Fe$_2$CoIr (Imm2) by r²SCAN+rVV10 → calculated band gap 0.00 eV
La4Pb3 (I-43d) by GGA-PBE → net magnetization 0.00 μ_B/atom